Calculated properties

Li4Ag3AuS4 [C2/m] by rev-vdW-DF2 (remark: doubtful: it includes the strain energy of another functional's geometry) => formation energy referenced to the Cmme phases of LiAgS and LiAuS -4.522 meV/atom
Li2AgAuS2 [C2/m] by SevenNet-0+D3(BJ) (machine-learned potential) => formation energy referenced to the Cmme phases of LiAgS and LiAuS -15.81 meV/atom